We ran r2SCAN+rVV10 on O$_2$/NiAl(110), clean surface (coverage 1.08 per nm², reacted: split into 2 × O (on Al and Ni), 1 O-O bond opened) and found that its shortest interfacial O-Ni bond, adsorbate O to substrate Ni is 1.96 angstrom and its shortest interfacial O-Al bond, adsorbate O to substrate Al is 1.80 angstrom.
We ran rev-vdW-DF2 on CH3CH2O adsorbed on Ni(111) and found that its nearest-neighbour O_ads–Ni_surf distance is 1.95 angstrom, its d(C–H) in the adsorbate is 1.10 angstrom, its d_C–C of the adsorbed species is 1.51 angstrom and its d(C–O) in the adsorbate is 1.45 angstrom.